Computed values

At the LDA level, chalcopyrite silver gallium telluride(110) surface (film thickness 6.7 Å) (remark: doubtful: it includes the strain energy of another functional's geometry) shows a γ$_{surf}$ of 0.39 J/m^2.

According to LDA, ordered Zr$_{0.5}$Hf$_{0.5}$N(110) surface (#123) (film thickness 6.8 Å) (remark: doubtful: it includes the strain energy of another functional's geometry) has a γ$_{surf}$ of 1.94 J/m^2.

At the LDA level, the (110) surface plane of zinc oxide (ZnO) (#216) (film thickness 9.7 Å) (remark: doubtful: it includes the strain energy of another functional's geometry) shows a γ$_{surf}$ of 1.19 J/m^2.

According to PBEsol, the (010) surface of BeCd4Se2Te3 (Cm) (6.5 Å film) has a γ$_{surf}$ of 0.32 J/m^2.

According to PW91, TiPtSi(010) surface (#62) (film thickness 7.6 Å) (remark: doubtful: it includes the strain energy of another functional's geometry) has a γ$_{surf}$ of 2.18 J/m^2.

At the vdW-DF level, ordered Ga$_{0.5}$Al$_{0.5}$N(11$\bar{2}$0) surface (#156) (film thickness 4.7 Å) (remark: doubtful: it includes the strain energy of another functional's geometry) shows a γ$_{surf}$ of 2.20 J/m^2.

According to SevenNet-l3i5 (machine-learned potential), GeSiN$_2$O(010) surface (#9) (film thickness 11.3 Å) has a γ$_{surf}$ of 1.83 J/m^2.

According to SCAN, the (10-10) surface of ZrTa2C3 (P-3m1) (8.3 Å film) (remark: doubtful: it includes the strain energy of another functional's geometry) has a γ$_{surf}$ of 3.71 J/m^2.

At the PET-MAD-S 1.6 (machine-learned potential) level, 2H-silver(0001) surface (film thickness 4.7 Å) shows a γ$_{surf}$ of 0.90 J/m^2. Experimentally, Ag (Fm-3m) has a mean surface energy of 1.13 J/m² (solid-vapor interface).

According to PBEsol, CoPtSi$_4$(11$\bar{2}$0) surface (#166) (film thickness 3.9 Å) has a γ$_{surf}$ of 1.59 J/m^2.

According to SevenNet-0 (machine-learned potential), SnPtS$_4$(110) surface (#74) (film thickness 5.1 Å) has a γ$_{surf}$ of 0.30 J/m^2.

At the SevenNet-l3i5 (machine-learned potential) level, ordered Mg$_{0.25}$Zn$_{0.75}$O(11$\bar{2}$0) surface (#156) (film thickness 8.0 Å) shows a γ$_{surf}$ of 1.00 J/m^2.